Simulation summary

[r²SCAN] Nb8Ge (space group Fmmm, no. 69): mean Bader charge on niobium atoms = 0.13 e, mean Bader charge on germanium atoms = -1.05 e
[r²SCAN] Na2ZnPtO4 (space group P2/m, no. 10): mean Bader charge on sodium atoms = 0.87 e, mean Bader charge on zinc atoms = 1.30 e, mean Bader charge on platinum atoms = 1.52 e, mean Bader charge on oxygen atoms = -1.14 e
[r²SCAN] Zr3Cu4P2 (space group P-62m, no. 189): mean Bader charge on zirconium atoms = 1.51 e, mean Bader charge on copper atoms = -0.37 e, mean Bader charge on phosphorus atoms = -1.54 e
[r²SCAN] Rh5In6 (space group Immm, no. 71): mean Bader charge on rhodium atoms = -0.74 e, mean Bader charge on indium atoms = 0.62 e
[r²SCAN] NaLiHgO2 (space group P3m1): mean Bader charge on sodium atoms = 0.86 e, mean Bader charge on lithium atoms = 0.88 e, mean Bader charge on mercury atoms = 0.76 e, mean Bader charge on oxygen atoms = -1.25 e
[r²SCAN] Sr2Mn3As2O2 (space group I4/mmm, no. 139): mean Bader charge on strontium atoms = 1.51 e, mean Bader charge on manganese atoms = 0.94 e, mean Bader charge on arsenic atoms = -1.50 e, mean Bader charge on oxygen atoms = -1.43 e
[r²SCAN] LaGd3O4Cl4 (space group Amm2, no. 38): mean Bader charge on lanthanum atoms = 2.12 e, mean Bader charge on gadolinium atoms = 2.14 e, mean Bader charge on oxygen atoms = -1.35 e, mean Bader charge on chlorine atoms = -0.79 e
[r2SCAN+rVV10] SnSe (tin monoselenide) (space group Cmcm, no. 63): mean Bader charge on tin atoms = 0.87 e, mean Bader charge on selenium atoms = -0.87 e
[r2SCAN+rVV10] C10H10ClCrNO3 (space group P-1, no. 2): mean Bader charge on nitrogen atoms = -1.37 e, mean Bader charge on hydrogen atoms = 0.14 e, mean Bader charge on chromium atoms = 2.09 e, mean Bader charge on carbon atoms = 0.09 e, mean Bader charge on oxygen atoms = -0.81 e, mean Bader charge on chlorine atoms = -0.55 e
[r²SCAN] Ti5Pt4Ga (space group P4/mmm, no. 123): mean Bader charge on titanium atoms = 1.34 e, mean Bader charge on platinum atoms = -1.42 e, mean Bader charge on gallium atoms = -1.02 e
[r2SCAN+rVV10] Ag2ReCl7 (space group C2/c, no. 15): mean Bader charge on silver atoms = 0.69 e, mean Bader charge on rhenium atoms = 1.88 e, mean Bader charge on chlorine atoms = -0.47 e
[r²SCAN] NiPd2Cu (space group P4/mmm, no. 123): mean Bader charge on nickel atoms = 0.32 e, mean Bader charge on palladium atoms = -0.27 e, mean Bader charge on copper atoms = 0.23 e
[r²SCAN] WCrP2 (space group Pmc2_1, no. 26): mean Bader charge on tungsten atoms = 0.90 e, mean Bader charge on chromium atoms = 0.93 e, mean Bader charge on phosphorus atoms = -0.92 e
[r2SCAN+U] Mn5(HAsO4)2(AsO4)2·4H2O (space group C2/c): mean Bader charge on manganese atoms = 1.60 e, mean Bader charge on hydrogen atoms = 0.64 e, mean Bader charge on arsenic atoms = 2.83 e, mean Bader charge on oxygen atoms = -1.29 e
[r²SCAN] SrPdSn2 (space group R-3m, no. 166): mean Bader charge on strontium atoms = 1.38 e, mean Bader charge on palladium atoms = -0.85 e, mean Bader charge on tin atoms = -0.26 e
[r²SCAN] Ba4Ga3Sn (space group Pmm2): mean Bader charge on barium atoms = 1.13 e, mean Bader charge on gallium atoms = -1.05 e, mean Bader charge on tin atoms = -1.35 e